Simulation summary

We ran r2SCAN+rVV10 on BaMgAs2 (space group No. 139) and found that its width of hyperbolic range is 1.61 eV and its mean interband ε2 from 800 to 2500 nm is 3.6.